Computed values

## Na3B5O9 (space group P1, No. 1)
DFT (r2SCAN) results
formation energy per atom: -2.46 eV per atom

## NbCsCl6 (space group C2/c, No. 15)
HSEsol results
calculated VBM–CBM gap: 3.46 eV

## Ag3Ta5S12 (space group Cm)
DFT (r2SCAN) results
ρ: 6.43 g cm⁻³
decomposition energy ΔEd (compound minus competing phases): 47 meV/atom
cohesive energy: 5.09 eV per atom
total DOS at the Fermi energy: 0.22 per eV per atom

## MnFeSe2 (space group Pccm)
DFT (r2SCAN) results
ρ: 4.70 g cm⁻³
decomposition energy ΔEd (compound minus competing phases): 65 meV/atom
cohesive energy: 3.85 eV per atom

## RhMnMg2 (space group Fm-3m, No. 225)
DFT (r2SCAN) results
maximum magnetic moment on an individual atom: 4.05 μB
volume magnetization μ0M: 0.00 T
abs(P(EF)): 0.0 %
energy change from FM to the most stable non-FM ordering: -152 meV per magnetic atom

## Sc5Y2Cl10 (space group C2/m, No. 12)
DFT (r2SCAN) results
net magnetization: 0.05 μ_B/atom

## LiCaClF2 (space group P4/nmm)
DFT (r2SCAN) results
net magnetization: 0.00 μ_B/atom

## CuK7F9 (space group P4/mmm, No. 123)
DFT (r2SCAN) results
ρ: 2.87 g cm⁻³
decomposition energy ΔEd (compound minus competing phases): 19 meV/atom
cohesive energy: 3.80 eV per atom

## CrCuS2 (space group R3m, No. 160)
DFT (PBEsol) results
formation energy per atom: -0.54 eV per atom

## AuFe2Cs2O3 (space group P6_3, No. 173)
DFT (r2SCAN) results
formation energy per atom: -1.25 eV per atom

## FeLuH3 (space group Cmcm, No. 63)
DFT (PBE) results
maximum magnetic moment on an individual atom: 0.67 μB
volume magnetization μ0M: 0.00 T
abs(P(EF)): 0.0 %
energy change from FM to the most stable non-FM ordering: -3 meV per magnetic atom

## Sc3TiAs4 (space group P4/mmm)
DFT (r2SCAN) results
net magnetization: 0.00 μ_B/atom

## K2(SO3F)(HSO4)·2H2O (space group Pc, No. 7)
r²SCAN+rVV10 results
ρ: 2.19 g cm⁻³
decomposition energy ΔEd (compound minus competing phases): 49 meV/atom
cohesive energy: 4.00 eV per atom

## HgPt2Ca2 (space group Immm, No. 71)
the RPA on formation and cohesion (on PBEsol's orbitals) results
random-phase-approximation (RPA) formation energy: -0.80 eV per atom

## BaCdS2 (space group R-3m)
DFT (r2SCAN) results
net magnetization: 0.00 μ_B/atom

## CaLa2Ag2 (space group P4/mbm)
DFT (r2SCAN) results
ρ: 5.85 g cm⁻³
cohesive energy: 3.35 eV per atom
total DOS at the Fermi energy: 1.327 per eV per atom

## ZnNaN (space group P4/nmm, No. 129)
DFT (r2SCAN) results
formation energy per atom: -0.04 eV per atom

## FeV2P3 (space group R-3c, No. 167)
DFT (r2SCAN) results
net magnetization: 0.00 μ_B/atom

## RuSr3O6 (space group P2_1/c, No. 14)
DFT (r2SCAN) results
remark: the magnetic order is undecided
net magnetization: 0.20 μ_B/atom

## MgCu2ZnAs2 (space group P4mm)
hybrid DFT (HSE06) results
V/N: 16.2 A^3/atom

## ordered K2Mg0.5Zn0.5Si (space group C2/m, No. 12)
DFT (r2SCAN) results
calculated VBM–CBM gap: 0.53 eV

## BaCo2(PO4)2·H2O (space group C2, No. 5)
r²SCAN+U results
formation energy per atom: -2.20 eV per atom

## SnZrF6 (space group R-3, No. 148)
r²SCAN+U results
calculated VBM–CBM gap: 4.66 eV

## Eu2PBr (space group R-3m, No. 166)
r²SCAN+U, with Eu²⁺ and U = 5 eV results
position of the lowest unoccupied 4f level (r2SCAN+U): 9.4 eV
highest filled 4f level in r2SCAN+U: -0.8 eV

## AlRuMnCr (space group F-43m, No. 216)
DFT (r2SCAN) results
modulus of elasticity in shear: 86 GPa
Young's modulus: 216 GPa

## TlPtZrLi (space group F-43m, No. 216)
r²SCAN+rVV10 results
formation energy per atom: -0.65 eV per atom

## Al3SbSe4 (space group C2/m, No. 12)
r²SCAN+rVV10 results
ρ: 3.76 g cm⁻³
cohesive energy: 3.91 eV per atom

## Bi2PbO4 (space group I4/mmm, No. 139)
r²SCAN+rVV10 results
net magnetization: 0.00 μ_B/atom

## MoCoGa8 (space group Pm-3m)
DFT (r2SCAN) results
ρ: 6.59 g cm⁻³
decomposition energy ΔEd (compound minus competing phases): 43 meV/atom
cohesive energy: 3.43 eV per atom
total DOS at the Fermi energy: 0.32 per eV per atom

## Ta2NCl2 (space group P-3m1)
DFT (PBE) results
calculated VBM–CBM gap: 0.00 eV

## AlScCO (space group P-3m1, No. 164)
r²SCAN+rVV10 results
calculated hydrostatic band-gap deformation potential (∂Eg/∂ ln V): 0.64 eV
hydrostatic pressure coefficient of Eg: -3.4 meV per GPa
calculated hydrostatic deformation potential of the lowest direct gap (dE_g^dir/dlnV): -0.73 eV

## TcNbSi (space group P-62m, No. 189)
DFT (r2SCAN) results
V/N: 14.8 A^3/atom